HISS run on an In dangling bond (backed by two P and one O) near the interface of Al2O3 on In-terminated InP(001), 0.4 Å into the InP from interface 2, the lower cation-terminated (001) face of InP against Al2O3, total charge +1, reaction: In-H + H in a bond of the channel → bare In + H2 (remark: one path at one site in one model; the atom ends bonded to another, not bare; the bonds that change differ from those named; not checked against measurements) finished: final-state energy relative to the isolated neutral dangling bond, gas-phase H2 and a hole at the InP VBM = -1.81 eV